Calculated properties

ωB97M(2) with measured sublimation enthalpies predicts that the reaction Pt(CH3)2(cod)(g) + 25/4 O2(g) → Pt(s) + 10 CO(g) + 13/2 H2(g) + 5/2 H2O(g) (cod: 1,5-cyclooctadiene) (remark: the same calculation in ωB97M-V missed its lab check) has a reaction enthalpy ΔH at T = 298 K of -18.26 eV. rev-vdW-DF2//r²SCAN+rVV10 predicts that the etch step (*Ge)GeCl3 + H2O(g) → *GeH + GeCl3(OH)(g) (H2O breaking the last Ge-Ge back bond) on Ge(111), with one H on each top Ge atom (1.25 nm² cell) (remark: not checked against measurements) has a reactant adsorption energy (negative if bound) of -0.24 eV, an E$_{rxn}$ (non-interacting products minus non-interacting reactants) of 0.84 eV, a reaction energy ΔE$_{r}$ (free reactants to adsorbed products, desorption excluded) of 0.51 eV and a desorption energy of the gas-phase product of 0.33 eV. r²SCAN + T-matrix and Boltzmann transport predicts that the Sn$_{Sb}$ defect in GaSb-I (-1 charge state, excluding phonon scattering by free carriers) (remark: this method missed its lab check on dopants that give free carriers; the defect's scattering is probably a little low) has a 300 K lattice thermal conductivity at a defect density of 1E17 cm-3 of 36.2 W m⁻¹ K⁻¹, a phonon heat conductivity for 1 × 10¹⁸ defects per cubic centimetre at 300 K of 36.2 W m⁻¹ K⁻¹, a 300 K lattice thermal conductivity at a defect density of 1E19 cm-3 of 35.8 W m⁻¹ K⁻¹, a κ$_{latt}$(300 K) at a defect concentration of 1×10²⁰ cm⁻³ of 32.6 W m⁻¹ K⁻¹ and a lattice thermal conductivity at 300 K for a defect concentration of 1 × 10²¹ cm⁻³ of 22.1 W m⁻¹ K⁻¹. PBE0-D3(BJ)//ωB97X-D3(BJ) gives the gas-phase dissociative ionization e⁻ + IrCp(vtms) → Ir(vtms)⁺ (rearranged) + Cp + 2 e⁻ (vtms: vinyltrimethylsilane) (remark: not checked against measurements) a reaction threshold energy from thermochemistry at 0 K of 10.10 eV. transition-state theory on rev-vdW-DF2//r²SCAN+rVV10 gives the reaction O-Zr(C5H5)(NMe2)(OH)* + H2O → O-Zr(C5H5)(OH)2* + HNMe2 (co-reactant's ligand exchange; following O-H* + ZrCp(NMe2)3 → O-Zr(C5H5)(NMe2)2* + HNMe2 and then O-Zr(C5H5)(NMe2)2* + H2O → O-Zr(C5H5)(NMe2)(OH)* + HNMe2; the grafted Zr is bonded to one O of the surface) on OH-terminated α-cristobalite SiO$_{2}$(101) with 4.9 OH nm⁻² as single silanols (computational cell spanning 1.63 nm^2) (remark: r2SCAN+rVV10 missed its lab check on barriers) a log10(r/s⁻¹) per free site from the gas at 1 Torr and 400 °C of 5.0, a log10(k/s⁻¹) from the adsorbed state at 100 °C of 9.4, a log10(k/s⁻¹) from the adsorbed state at 200 °C of 10.5, a log10(k/s⁻¹) from the adsorbed state at 300 °C of 11.1 and a log10(k/s⁻¹) from the adsorbed state at 400 °C of 11.6. rev-vdW-DF2 gives B adsorbed on Mo(100) (1.3 boron atoms per square nanometre, energetically most favourable site) a signed vertical distance of B above the clean slab's top atoms of 0.73 Å, a closest boron–molybdenum contact distance of 2.24 Å and an atoms-in-molecules (AIM) charge of boron of -0.83 e. HSE06 gives the (Ga$_{Zn}$–V$_{Zn}$) defect complex in B4 ZnO (most favourable atomic arrangement for each defect charge) (remark: its two charges lie on unlike sites or axes; not checked against measurements) a (0/-) acceptor level above the valence band of 0.82 eV, a pressure derivative of the (0/-1) level position above the valence-band maximum of -7 meV/GPa and a pressure derivative of the (0/-1) level depth below the conduction-band minimum of 23 meV/GPa. r²SCAN molecular dynamics gives the recoil ejection of SiI from the surface of H/Si(100)-(2×1) (1 H per dimer atom, then H → I at 5.1 nm⁻²) (kick along the outward normal to the group SiI as a whole, which has 3 Si-Si bonds to the surface and whose Si lies 2.35 Å below the highest atom, 1.18 nm² cell at 0 K, one trajectory after a recoil of 28.13 eV, the departing fragment being the kicked atoms with any ligands that hung on them, less any that have broken away) a F$_{max}$, restoring force on the departing fragment of 4.51 eV/Å and a rise of the leaving fragment at the point of greatest force pulling it back of 1.22 Å. one-shot HSE06 on r²SCAN+rVV10 orbitals and geometries predicts that an isolated slab with 5 metal-atom layers built from bulk P42/nmc HfO$_{2}$ in the (101) orientation (indices referred to a 3.6 × 3.6 × 5.2 Å cell, 1 O adsorbed as peroxide per 45 Å² surface cell on each side) (remark: not checked against measurements; the bare film is only metastable) has an adsorption energy per O atom as peroxide, relative to the bare film and O$_{2}$ (negative if favorable) of -0.027 eV and a change in ionization potential relative to the bare film (from the bulk VBM, averaged over both surfaces) of 0.60 eV. RPBE//rev-vdW-DF2 gives NH$_{2}$ on PF$_{3}$/Rh(111) at a precoverage of 3.0 PF$_{3}$/nm² (periodic surface cell of 1.01 square nanometres) (remark: the same calculation in rev-vdW-DF2 missed its lab check on clean surfaces) an E$_{form}$ using NH$_{3}$ gas and H$_{2}$ gas as references of 0.07 eV and an E$_{ads}$ − E$_{ads}$(clean surface), positive if weaker of -0.01 eV. rev-vdW-DF2 gives CH3CH(CH3)OH adsorbed on Ir(111) precovered with 2.9 PF3 per nm² (1.03 nm² cell) (remark: this method missed its lab check on clean surfaces) an energy of adsorption (negative = exothermic) of -0.94 eV and an E$_{ads}$ − E$_{ads}$(clean surface), positive if weaker of -0.07 eV. r²SCAN with a full core hole predicts that an O atom (neighbours Ga at 1.83 Å (which has 4 O), Ga at 1.83 Å (4 O), Zn at 1.90 Å (4 O)) in amorphous indium gallium zinc oxide with an atomic ratio of In:Ga:Zn = 1:4:1 (quenched, defect-free, sample ID 1, 1 eV broadening applied, energy calibrant: measured ZnO peak) (remark: not checked against measurements; a learned potential made the glass) has an oxygen K-edge photoabsorption cross section at peak 1 of 2 of 1.53 Mb and a peak absorption cross section at the oxygen K edge (2nd peak out of 2) of 1.04 Mb.